First-principles data

Formula  Space group  Case  Method  Lowest optical phonon at the zone centre (negative if imaginary) [cm⁻¹]
Nb$_3$Au$_2$  I4/mmm  +2.4% (001) biaxial strain  MACE-MPA-0 (machine-learned potential)  81.23
HfZr$_3$N  Pm$\bar{3}$m  -  LDA  144.1
Mg3HgTe4  P-43m  -  PET-OMAD-S (machine-learned potential)  18.54
La$_2$PdZnAs$_2$O$_2$  P$\bar{4}$m2  +1.6% [100] uniaxial strain  PBEsol  52.99